Compound, Symmetry, System, Theory, Remark, Result
RaSnF6, R-3, at 6 GPa, r²SCAN, -, min. optical phonon freq. at Γ (imag. as negative) 108.3 1/cm; mean high-frequency relative permittivity 2.452; static refractive index n(0) averaged over directions 1.566; birefringence Δn (n_e − n_o) 0.029
ZnAl2SiN4, I-42m, -, PBEsol, -, min. optical phonon freq. at Γ (imag. as negative) 213.1 1/cm; mean high-frequency relative permittivity 4.972; static refractive index n(0) averaged over directions 2.230; birefringence Δn (n_e − n_o) -0.026
MgGa2SnO6, R3, -, MACE-MPA-0 (machine-learned potential), -, min. optical phonon freq. at Γ (imag. as negative) 146.3 1/cm
PbBe3TeSSe2, Cm, -, r²SCAN, -, min. optical phonon freq. at Γ (imag. as negative) 77.03 1/cm; mean high-frequency relative permittivity 7.877; static refractive index n(0) averaged over directions 2.807
SrMn2Sn2, I4/mmm, -, HSE06, -, min. optical phonon freq. at Γ (imag. as negative) 33.84 1/cm
TiCo2Pt, P4/mmm, -0.75% biaxial strain in the (001) plane, PBEsol, "doubtful: the cells may be in different spin or electronic states, so their differences needn't come from the stated change", min. optical phonon freq. at Γ (imag. as negative) 167.2 1/cm
K2SrGeCl6, R3, -, r²SCAN, -, min. optical phonon freq. at Γ (imag. as negative) 56.19 1/cm; mean high-frequency relative permittivity 2.898; static refractive index n(0) averaged over directions 1.702; birefringence Δn (n_e − n_o) -0.009
CrFe2Pd2, I4/mmm, at 4.5 GPa, r²SCAN, doubtful, min. optical phonon freq. at Γ (imag. as negative) 99.59 1/cm
NiAuTe, F-43m, -, WC, -, min. optical phonon freq. at Γ (imag. as negative) 99.11 1/cm
K2LiAlH6, Fm-3m, "+1.6% biaxial strain in the (001) plane, other dimensions held", r2SCAN+D3(BJ)-ATM, -, min. optical phonon freq. at Γ (imag. as negative) 151.1 1/cm; mean high-frequency relative permittivity 3.255; static refractive index n(0) averaged over directions 1.804; birefringence Δn (n_e − n_o) -0.007
BaCrF6, R-3m, -1% biaxial strain in the (0001) plane, PBEsol, -, min. optical phonon freq. at Γ (imag. as negative) -27.30 1/cm
AuPt2Zn, I-4m2, -, PBEsol, "doubtful: differences from other cells or methods may come from unequal k-meshes, smearings or other settings", min. optical phonon freq. at Γ (imag. as negative) 93.26 1/cm